Simulation summary

r2SCAN+rVV10 gives P substituting for O (site 1 of 2) in YLu2ScO6 (R3) (1 in 24) a computed widest gap near the Fermi level of 2.451 eV and a computed gap between filled and empty levels of 0.853 eV. HSE predicts that InSn (I41/amd) (remark: doubtful: it includes the strain energy of another functional's geometry) has a formation energy of 0.07 eV/atom. PET-OMAD-S (machine-learned potential) predicts that La4AuAg2Ga (R-3m) has a volume of 26.1 Å³/atom. PET-MAD-S 1.6 (machine-learned potential) gives a (110)-oriented LaYAuZn surface (P4mm) (film thickness 7.7 Å) a surface energy of 0.96 J/m2. r2SCAN+D3(BJ) predicts that a (10-10)-oriented InBiO2 surface (P63/mmc) (film thickness 14.5 Å) has a density of states within about 0.2 eV of the Fermi level of 0.151 states/eV per atom. GGA-PBEsol gives a neutral As-site vacancy (site 1 of 3) in Ga5AlP3As3 (P3m1) (supercell of 36 atoms) (remark: doubtful) a net spin moment of the cell of 0.500 μB and a largest spin moment on one atom of 0.046 μB. GGA-PBEsol gives Rh substituting for Ti in Ba2TiO4 (P21/c) (1 in 4) a computed widest gap near the Fermi level of 0.827 eV and a computed gap between filled and empty levels of 0.394 eV. HSE03+SOC predicts that a (100) film of Sc3SiN (about 9 Å thick (on the ordered crystal's own axes), with Lu for the outermost Sc) has a computed band gap of 0.00 eV.